| formula | space group | system | functional | theoretical band gap [eV] |
|---|---|---|---|---|
| RhSn4 | P3121 | +2% biaxial strain in the (11-20) plane | HSE06 | 0.00 |